| compound | space group | system | theory | result |
|---|---|---|---|---|
| Nb4SiC2P | P-6m2, hexagonal | - | HLE17 | near-Fermi-level density of states (DOS, window half-width ≈ 0.4 eV) 0.367 states/eV per atom |
| Mg3BN3 | P63/mmc | Te substituting for Mg (4-fold site), 1 in 18 | DFT-r2SCAN | lattice parameter a 3.594 Å; c-axis length 15.99 Å; volume change per atom 3.151 % |
| Ta2Pd3 intermetallic | I4/mmm, tetragonal | (110) face, film thickness 4.0 Å | DFT-r2SCAN | work function 4.24 eV |
| TaNbSbO7F | Amm2, orthorhombic | - | DFT-HSE06 | CBM effective mass 0.34 m₀ |
| YScCu intermetallic | I4mm, tetragonal | (110) face, film thickness 14.1 Å | DFT-r2SCAN | ⟨d_NN⟩ 2.720 Å; film thickness measured between the outermost atomic centers 11.99 Å; shortest interatomic distance 2.590 Å |
| V12Ga2NiPd intermetallic | Fm-3, cubic | - | PBEsol+DMFT | largest long-lived d-shell local moment in the paramagnetic state 0.401 μB; maximum instantaneous local moment of a d shell 1.936 μB; quasiparticle mass enhancement factor m*/m_b 1.430 |
| W6Mo | Fmmm | - | PET-OMat-S (machine-learned potential) | Hill-averaged shear modulus G_H 138.0 GPa; Hill-averaged Young's modulus 356.7 GPa; ν_VRH 0.292 |
| CoTeBr | C2/m | sheet, 2 layers | DFT-HSE06 | calculated minimum direct energy gap 1.884 eV |
| CoPdGe2Si2 | R3m, rhombohedral | (11-20) face, film thickness 7.9 Å | DFT-HSE06 | near-Fermi-level density of states (DOS, window half-width ≈ 0.2 eV) 0.287 states/eV per atom |
| Ga4NP2Sb | P3m1 | (11-20) surface, 5.7 Å film | DFT-PBEsol | conduction band minimum below the vacuum level 4.39 eV |
| tungsten titanium molybdenum telluride (W2TiMoTe8) | P3m1, trigonal | - | DFT (LDA) | near-Fermi-level density of states (DOS, window half-width ≈ 0.4 eV) 0.277 states/eV per atom |
| MgPdGa intermetallic | I4mm, tetragonal | (100) face, film thickness 8.1 Å | DFT-r2SCAN | ⟨d_NN⟩ 2.628 Å; film thickness measured between the outermost atomic centers 6.512 Å; shortest interatomic distance 2.543 Å |